a shorted capacitor of tetragonal (P4mm) BaTiO3 (001) between Pt(001) electrodes (17 cation planes thick, ending in TiO2, at -2% biaxial strain, fcc Pt strained to fit the film, abrupt single-domain model, planes counted from the interface that the polarization points away from) was studied in r²SCAN+rVV10 (remark: not checked against measurements), where its out-of-plane polar shift between the cation and anion sublattices at cation layer 7 equals 0.17 Å, its out-of-plane polar shift between the cation and anion sublattices at cation layer 8 equals 0.16 Å, its out-of-plane polar shift between the cation and anion sublattices at cation layer 9 equals 0.17 Å, its out-of-plane polar shift between the cation and anion sublattices at cation layer 10 equals 0.16 Å, its out-of-plane polar shift between the cation and anion sublattices at cation layer 11 equals 0.17 Å and its out-of-plane polar shift between the cation and anion sublattices at cation layer 12 equals 0.16 Å.